DFT results

monoclinic NiAuSn4 intermetallic in P21/c, #14, (001) surface plane, film 13.2 angstroms in thickness; rev-vdW-DF2; vacuum work function 4.5 eV